Computed values

We ran AM05 on Rh2AlZn in P4/mmm and found that its DOS within ~0.4 eV of E_F is 0.324 states/eV per atom and its formation energy referenced to the Pm-3m phases of RhZn and RhAl is -55.71 meV/atom.
When rock-salt ZrN in Fm-3m is calculated with r²SCAN, the DOS within ~0.4 eV of E_F is 0.313 states/eV per atom.
When rock-salt SnSb in Fm-3m is calculated with SCAN, the DOS within ~0.4 eV of E_F is 0.471 states/eV per atom.
We ran GGA-PBE on AgIr3 in Pm-3m and found that its DOS within ~0.4 eV of E_F is 1.474 states/eV per atom and its ΔH_mix from the Fm-3m end members Ir and Ag is 481.6 meV/atom.